{"compound": "copper", "space_group": "Fm3̄m", "system": "He–vacancy complex, He coordinated by 12 Cu", "method": "PBEsol on rescaled r2SCAN geometries", "remark": "not checked against measurements", "Eb of interstitial He to the vacancy (no ZPE, Eb > 0 for attraction) [eV]": 2.63, "Eb(He–vacancy) for interstitial He (positive = bound, incl. r²SCAN ZPE) [eV]": 2.65}
{"compound": "molybdenum", "space_group": "Im3̄m", "system": "He–vacancy complex, He coordinated by 14 Mo", "method": "r2SCAN+rVV10 on rescaled r2SCAN geometries", "remark": "not checked against measurements", "Eb of interstitial He to the vacancy (no ZPE, Eb > 0 for attraction) [eV]": 3.72, "Eb(He–vacancy) for interstitial He (positive = bound, incl. r²SCAN ZPE) [eV]": 3.73}
{"compound": "tantalum mononitride", "space_group": "P6̄m2", "system": "He bound to the N vacancy, 2 N and 4 Ta around the helium atom", "method": "r2SCAN+rVV10 on rescaled r2SCAN geometries", "remark": "not checked against measurements", "Eb of interstitial He to the vacancy (no ZPE, Eb > 0 for attraction) [eV]": 1.54, "Eb(He–vacancy) for interstitial He (positive = bound, incl. r²SCAN ZPE) [eV]": 1.62}
{"compound": "scandium trialuminide", "space_group": "Pm3̄m", "system": "He bound to the Sc vacancy, He coordinated by 12 Al", "method": "r2SCAN+rVV10 on rescaled r2SCAN geometries", "remark": "not checked against measurements", "Eb of interstitial He to the vacancy (no ZPE, Eb > 0 for attraction) [eV]": 2.28, "Eb(He–vacancy) for interstitial He (positive = bound, incl. r²SCAN ZPE) [eV]": 2.31}